compound, system, method, remark, initial-state chemical shift of the In 1s binding energy from its mean in the defect-free film [eV], initial-state indium 1s core-electron binding energy minus that of the same atom without the defect [eV]
low-density amorphous InGaZnO₄ (5.24 g/cm³), "In atom (bonded to 4 O; to 5 O without the defect; 2.44 Å from the defect) at an O vacancy holding one H (charge +1; as H on metal; the missing O was bonded to 1 In, 2 Ga and 1 Zn; nearest metals Ga at 2.0 Å, Ga at 2.0 Å, Zn at 2.1 Å, In at 2.4 Å and Zn at 3.7 Å)", r2SCAN, "not checked against measurements; a learned potential made the glass; the structure isn't a minimum in HSE06; without the cell's charged background, about 0.2 eV higher per unit of positive charge; with the core hole its sign may differ", 0.30, 0.33